DFT results

Within PW91, TiVCN [R3m, No. 160] is found to have a heat of formation of -1.2 eV/atom.
Within vdW-DF-cx, NiCu2Al [R-3m, No. 166] (uniaxially strained by +2.25% along [0001]) is found to have an atomic volume of 12 Å³ per atom.
Measurements on Nb0.5Ta0.5 (alloy, Im-3m) find a Debye temperature of 261 K. Within PBE, ordered Nb0.5Ta0.5 [Cmmm, No. 65] is found to have a transverse sound velocity v_t of the polycrystalline aggregate of 1.990 km s⁻¹ and a θ_D^el of 254.0 K.
Ag2FeO2 [R-3m, No. 166] was studied in PBE, where its atomic volume equals 12 Å³ per atom.
Ge2TiO6 [I4/mmm, No. 139] (lattice fixed to that of Hf2TiO6) was studied in PBEsol (remark: doubtful), where its density of states within about 0.2 eV of the Fermi energy equals 0.122 states/eV per atom.
Ti3CuAl2 [P2/m, No. 10] ([001], [010] shear strain component = +6.75%) was studied in LDA, where its computed bandgap energy equals 0.0 eV.
GeSi4C4Sn [P3m1, No. 156] was studied in rev-vdW-DF2, where its heat of formation equals -0.1 eV/atom.
CIPSe [P-31c, No. 163] (-0.75% (0001) biaxial strain) was studied in PBE+D3(BJ), where its ε_zz (z normal to the (0001) plane) equals 0.574 %.
Within PBEsol, DyLaNi2C4 [Amm2] (-1.2% biaxial strain in the (001) plane) is found to have an atomic volume of 12 Å³ per atom.
GeSi2N4 [Cc, No. 9] (-0.75% (001) biaxial strain) was studied in GFN1-xTB (tight binding) (remark: doubtful), where its directionally averaged hole effective mass (harmonic mean) equals 2.759 m_0.
Measurements on unstrained C (graphite, P63/mmc) find a highest zone-centre phonon of 1588 cm⁻¹ (E1u infrared-active mode, infrared spectroscopy). Within rev-vdW-DF2, hexagonal graphite (carbon) (-1.6% (0001) biaxial strain) (remark: without LO-TO splitting) is found to have an ω_max(Γ) of 1661 1/cm.
LuNi9Si4 [I4/mcm, No. 140] was studied in PBE, where its heat of formation equals -0.6 eV/atom.
Within PBEsol, CrWVO6 [P-42_1m, No. 113] (biaxially strained by +2.4% in the (001) plane, cell otherwise fixed) is found to have a density of states within about 0.4 eV of the Fermi energy of 0.364 states/eV per atom, a spin polarization around the Fermi energy of 52.15 %, a maximum atom-resolved spin moment of 2.757 μB, a strain energy per atom of 17.52 meV/atom and an average in-plane stress (σ_xx + σ_yy)/2 (tensile > 0) of 11.30 GPa.
MnIn2O4 [Fd-3m, No. 227] was studied in PBE (remark: without LO-TO splitting), where its ω_max(Γ) equals 526 1/cm.
YSbO4 [I41/amd] was studied in LDA, where its m_e* equals 0.39 m_0.
Within rigid-ion Morse (force field), ZrTi2GeO8 [Cm, No. 8] is found to have an atomic volume of 12 Å³ per atom.
Within MACE-MPA-0+D3(BJ) (machine-learned potential), MgSn7O8 [I4mm, No. 107] (remark: without LO-TO splitting) is found to have an ω_max(Γ) of 571 1/cm.
Within SevenNet-l3i5+D3(BJ) (machine-learned potential), ordered Sc0.625Al0.375N [R-3m, No. 166] (uniaxially strained by -1.5% along [1-100]) is found to have an atomic volume of 10 Å³ per atom.
SrMgVO4 [I4mm, No. 107] (at p = 10 GPa) was studied in optB88-vdW, where its net magnetization equals 0.1 Bohr magnetons per atom.
Within SevenNet-l3i5 (machine-learned potential), Nb4VN5 [I4/m] is found to have a Voigt–Reuss–Hill shear modulus of 79.15 GPa, a Hill Young's modulus E_H of 217.9 GPa, a stiffness matrix element C11 of 452.5 GPa, a stiffness matrix element C12 of 258.5 GPa, a stiffness matrix element C13 of 175.5 GPa and a stiffness matrix element C33 of 516.5 GPa.
When YScO3 (phase not stated) is measured, the band gap is 5.8 eV (film, co-sputtered on Ge). orthorhombic perovskite yttrium scandate was studied in r2SCAN, where its computed bandgap energy equals 5.1 eV.
Within PBEsol+D3, magnesium chloride [P4_2/mnm, No. 136] (+2% (001) biaxial strain) is found to have a m_e* of 0.37 m_0.
Within GW (G0W0 from PBE), calcite-type gallium borate [R-3c, No. 167] is found to have a computed bandgap energy of 6.6 eV.
Within TASK, Y2CdSe4 [Fd-3m, No. 227] is found to have a directionally averaged hole effective mass (harmonic mean) of 0.477 m_0.